DFT results

Crystal, Method, Result
"ZnSe grown at 1000 °C with anion share 0.18, incorporating 7% ZnS and 10^16.35 nitrogen atoms per cm³", HSE (33% exact exchange) defect energies in mass action, log10 of the holes per cm³ 16.19
"GeSi:In (25% Si, N_In = 10^20.37 cm⁻³, T_growth = 425 °C)", "HSE (25% exact exchange in Si, 33% in Ge) defect energies with mass action", log10 of the holes per cm³ 20.37; supersaturation 0.887 eV